First-principles data

[DFT (PBE)] Sn2CrMoTe6, sheet: avg. NN distance rNN = 2.792 angstrom, geometric thickness (center to center of the outermost atoms) = 3.504 angstrom, lattice constant a = 7.141 angstrom, average distance from the Sn site to its 4 nearest neighbors = 2.804 angstrom
[PBE+D3(BJ)] Bi2Sb2Se3Te3 (Cm), under biaxial strain of +3% in the (001) plane, other dimensions fixed: avg. NN distance rNN = 2.938 angstrom, minimum first-shell distance around Bi = 2.905 angstrom, distance from Bi to its farthest first-shell neighbor = 3.228 angstrom
[DFT (PBE)] NbTiO4 (I-4m2), on the lattice of NbWO4: avg. NN distance rNN = 2.001 angstrom, average distance from the Ti site to its 6 nearest neighbors = 2.003 angstrom
[DFT (PBEsol)] PrZnPO (R-3m), on the lattice of GdZnPO: avg. NN distance rNN = 2.337 angstrom, average distance from the Pr site to its 4 nearest neighbors = 2.318 angstrom
[DFT (PBEsol)] GeSe2, sheet, using the TiSe2 cell parameters: avg. NN distance rNN = 2.523 angstrom, geometric thickness (center to center of the outermost atoms) = 3.081 angstrom, average distance from the Ge site to its 6 nearest neighbors = 2.523 angstrom
[rev-vdW-DF2] Sn2Cd2SeTe3 (Pmm2), +2.4% strain along [001], no Poisson relaxation: avg. NN distance rNN = 3.005 angstrom, minimum first-shell distance around Sn = 2.887 angstrom, distance from Sn to its farthest first-shell neighbor = 3.324 angstrom
[DFT (PBE)] TaNb3Co8 (R3m), under biaxial strain of +2% in the (0001) plane, other dimensions fixed: avg. NN distance rNN = 2.519 angstrom, minimum first-shell distance around Ta = 2.805 angstrom, distance from Ta to its farthest first-shell neighbor = 2.983 angstrom
[DFT (PBEsol)] MgSn3 (P63/mmc), using the ZnSn3 cell parameters: avg. NN distance rNN = 3.186 angstrom, average distance from the Mg site to its 12 nearest neighbors = 3.223 angstrom
[DFT (PBE)] CdZn3Te4 (Amm2), +2.4% uniaxial strain along [001], other dimensions held: avg. NN distance rNN = 2.714 angstrom, minimum first-shell distance around Zn = 2.676 angstrom, distance from Zn to its farthest first-shell neighbor = 2.737 angstrom
[DFT-LDA] KHF2 (I4/mcm), +1.5% strain along [100], no Poisson relaxation: avg. NN distance rNN = 1.522 angstrom, minimum first-shell distance around F = 1.145 angstrom, distance from F to its farthest first-shell neighbor = 1.145 angstrom
[DFT (PBE)] ZrAl2Sn (Pmm2), +2% strain applied along the [100] axis (remark: doubtful: the differences between the cells may be largely numerical noise or rounding): avg. NN distance rNN = 2.968 angstrom, minimum first-shell distance around Al = 2.952 angstrom
[DFT (PBE)] Rb2PdCl4 (P4/mmm), using the Cs2PdCl4 cell parameters: avg. NN distance rNN = 2.697 angstrom, average distance from the Rb site to its 8 nearest neighbors = 3.603 angstrom
[DFT (PBEsol)] Ga3SbBi2 (P3m1), using the In3SbBi2 cell parameters: avg. NN distance rNN = 2.849 angstrom, average distance from the Ga site to its 4 nearest neighbors = 2.872 angstrom
[DFT (PBE)] SnPtSe4, sheet, biaxially strained in plane by -3%: avg. NN distance rNN = 2.550 angstrom, geometric thickness (center to center of the outermost atoms) = 3.117 angstrom, minimum first-shell distance around Se = 2.521 angstrom, distance from Se to its farthest first-shell neighbor = 2.701 angstrom
[DFT-LDA] rutile WO2 (P42/mnm), +3% biaxial strain in the (001) plane, other dimensions held: avg. NN distance rNN = 2.015 angstrom, minimum first-shell distance around W = 2.015 angstrom, distance from W to its farthest first-shell neighbor = 2.068 angstrom
[DFT (PBE)] SnGe (Fmmm), under biaxial strain of +4.5% in the (001) plane, other dimensions fixed: avg. NN distance rNN = 2.813 angstrom, minimum first-shell distance around Sn = 2.919 angstrom, distance from Sn to its farthest first-shell neighbor = 3.413 angstrom
[DFT (PBE)] GaAl2BP4 (Pm), under biaxial strain of +2% in the (001) plane, other dimensions fixed: avg. NN distance rNN = 2.225 angstrom, minimum first-shell distance around P = 2.019 angstrom, distance from P to its farthest first-shell neighbor = 2.475 angstrom
[DFT-LDA] MnNi2Ge2 (Cmcm), -3% biaxial strain in the (100) plane, other dimensions held (remark: doubtful): avg. NN distance rNN = 2.267 angstrom, minimum first-shell distance around Mn = 2.470 angstrom, distance from Mn to its farthest first-shell neighbor = 2.653 angstrom
[r2SCAN meta-GGA] NbVO5 (Cm), -3.6% biaxial strain in the (001) plane, other dimensions held: avg. NN distance rNN = 1.737 angstrom, minimum first-shell distance around O = 1.580 angstrom, distance from O to its farthest first-shell neighbor = 2.151 angstrom
[DFT (PBE)] Ti4Cr2AlSn (R-3m), using the Ti4Mo2AlSn cell parameters: avg. NN distance rNN = 2.717 angstrom, average distance from the Cr site to its 14 nearest neighbors = 2.968 angstrom
[DFT (PBEsol)] PbTiO3 (Pm-3m), using the PbSnO3 cell parameters: avg. NN distance rNN = 2.208 angstrom, average distance from the Ti site to its 6 nearest neighbors = 2.039 angstrom
[DFT (PBEsol)] Na3AsSe3 (P213), under biaxial strain of +2.4% in the (001) plane, other dimensions fixed: avg. NN distance rNN = 2.666 angstrom, minimum first-shell distance around Se = 2.418 angstrom, distance from Se to its farthest first-shell neighbor = 2.421 angstrom
[DFT (PBEsol)] CsSr2AsCl2 (P-6m2), +2.25% [0001]/[1-100] shear strain: avg. NN distance rNN = 3.149 angstrom, minimum first-shell distance around Cs = 3.354 angstrom, distance from Cs to its farthest first-shell neighbor = 3.433 angstrom
[DFT (PBEsol)] In2GaAlN4 (Pm), +2% strain along [001], no Poisson relaxation: avg. NN distance rNN = 1.976 angstrom, minimum first-shell distance around Ga = 1.929 angstrom, distance from Ga to its farthest first-shell neighbor = 2.075 angstrom